PET-MAD-S 1.6+D3(BJ) (machine-learned potential) predicts that trigonal TiSnSe₄ (P3m1) has a cell volume per atom of 24.3 Å3/atom.